DFT results

- CdSnSTe [P21/m]: PET-OMAD-S (machine-learned potential) lowest q = 0 optical phonon frequency ν<sub>opt</sub> (minus sign if imaginary) 40.35 cm⁻¹
- InScN<sub>2</sub> [No. 26]: DFT-PBEsol lowest q = 0 optical phonon frequency ν<sub>opt</sub> (minus sign if imaginary) 82.29 cm⁻¹, average ε<sub>∞</sub> 6.687, directionally averaged long-wavelength refractive index 2.586
- NiCo<sub>2</sub>Pd [No. 156]: PET-OMat-S (machine-learned potential) lowest q = 0 optical phonon frequency ν<sub>opt</sub> (minus sign if imaginary) 82.86 cm⁻¹
- WTaCo<sub>8</sub>Al<sub>2</sub> [No. 156]: EAM (force field) lowest q = 0 optical phonon frequency ν<sub>opt</sub> (minus sign if imaginary) 34.46 cm⁻¹
- MgLi<sub>2</sub>SiS<sub>4</sub> [No. 121]: DFT-PBEsol lowest q = 0 optical phonon frequency ν<sub>opt</sub> (minus sign if imaginary) 110.7 cm⁻¹
- Gd<sub>6</sub>Cu<sub>2</sub>ZnAg<sub>3</sub> [No. 107]: DFT-r2SCAN lowest q = 0 optical phonon frequency ν<sub>opt</sub> (minus sign if imaginary) 39.97 cm⁻¹
- Cd7HgS6Se2 [P3m1]: SevenNet-0 (machine-learned potential) lowest q = 0 optical phonon frequency ν<sub>opt</sub> (minus sign if imaginary) 15.97 cm⁻¹
- Mg<sub>2</sub>TeO<sub>5</sub> [No. 63]: PET-OMat-S (machine-learned potential) lowest q = 0 optical phonon frequency ν<sub>opt</sub> (minus sign if imaginary) 91.73 cm⁻¹
- MgPt8 [I4/mmm]: GFN1-xTB (tight binding) lowest q = 0 optical phonon frequency ν<sub>opt</sub> (minus sign if imaginary) 67.62 cm⁻¹
- Pt6NiBi [P4/mmm]: DFT-PBEsol lowest q = 0 optical phonon frequency ν<sub>opt</sub> (minus sign if imaginary) 42.21 cm⁻¹
- Pt<sub>2</sub>NiCo<sub>3</sub> [No. 12]: EAM (force field) lowest q = 0 optical phonon frequency ν<sub>opt</sub> (minus sign if imaginary) 83.98 cm⁻¹
- Co<sub>2</sub>Pt<sub>3</sub>Ni<sub>2</sub> [No. 8]: EAM (force field) lowest q = 0 optical phonon frequency ν<sub>opt</sub> (minus sign if imaginary) 70.88 cm⁻¹
- Y<sub>2</sub>TiIr<sub>3</sub> [No. 123]: DFT-PBEsol lowest q = 0 optical phonon frequency ν<sub>opt</sub> (minus sign if imaginary) 60.32 cm⁻¹
- Li<sub>2</sub>Se<sub>2</sub>SbPS<sub>2</sub> [No. 6]: PET-MAD-S 1.6 (machine-learned potential) lowest q = 0 optical phonon frequency ν<sub>opt</sub> (minus sign if imaginary) 16.67 cm⁻¹
- TaPt<sub>3</sub> [No. 221]: DFT (LDA) lowest q = 0 optical phonon frequency ν<sub>opt</sub> (minus sign if imaginary) 107.2 cm⁻¹
- Ca<sub>5</sub>Bi<sub>2</sub>O<sub>2</sub> [No. 123]: SevenNet-0 (machine-learned potential) lowest q = 0 optical phonon frequency ν<sub>opt</sub> (minus sign if imaginary) 51.98 cm⁻¹
- Ta<sub>4</sub>Mo<sub>3</sub> [No. 139]: EAM (force field) lowest q = 0 optical phonon frequency ν<sub>opt</sub> (minus sign if imaginary) 67.98 cm⁻¹
- NiHgC6N6 [Fm-3m]: DFT-r2SCAN lowest q = 0 optical phonon frequency ν<sub>opt</sub> (minus sign if imaginary) 25.19 cm⁻¹
- Pd<sub>6</sub>FeAl<sub>2</sub> [No. 69]: SevenNet-0 (machine-learned potential) (remark: doubtful: it relaxed to a cell whose proportions differ from the given one's by over 8%) lowest q = 0 optical phonon frequency ν<sub>opt</sub> (minus sign if imaginary) 43.63 cm⁻¹
- Cd<sub>5</sub>BeSe<sub>4</sub>Te<sub>2</sub> [No. 156]: SOGGA lowest q = 0 optical phonon frequency ν<sub>opt</sub> (minus sign if imaginary) 15.95 cm⁻¹
- Ca4SbBr5 [C2/m]: SevenNet-l3i5 (machine-learned potential) lowest q = 0 optical phonon frequency ν<sub>opt</sub> (minus sign if imaginary) 21.37 cm⁻¹
- AlFeNi2C [P4/mmm]: PET-OMat-S (machine-learned potential) lowest q = 0 optical phonon frequency ν<sub>opt</sub> (minus sign if imaginary) 118.2 cm⁻¹
- CaGeTe<sub>2</sub>O<sub>8</sub> [No. 166]: MACE-MPA-0 (machine-learned potential) lowest q = 0 optical phonon frequency ν<sub>opt</sub> (minus sign if imaginary) -137.8 cm⁻¹
- CaIn<sub>2</sub>Sb [No. 123]: DFT-PBEsol lowest q = 0 optical phonon frequency ν<sub>opt</sub> (minus sign if imaginary) -44.09 cm⁻¹